Calculated properties

| compound | case | functional | remark | electron affinity χ [eV] |
|---|---|---|---|---|
| GeI$_{2}$ | free-standing 2D crystal | PW91 | - | 3.92 |
| InSbSTe$_{2}$ | free-standing 2D crystal, on the lattice of BiSbSTe2 | LAK | doubtful | 5.05 |
| PbSe | free-standing 2D crystal | WC | doubtful | 4.54 |
| HfSnS4 | sheet | PBE | - | 6.26 |
| GaS | free-standing 2D crystal | PBE+D3(BJ) | - | 3.70 |
| GeSSe | sheet, on the lattice of SnSSe | TPSS | - | 5.89 |
| Na$_{2}$H$_{6}$SnO$_{6}$ | free-standing 2D crystal | r2SCAN | - | 1.60 |
| GaTlS$_{2}$ | free-standing 2D crystal, on the lattice of TlGaSe2 | PBEsol | doubtful | 4.99 |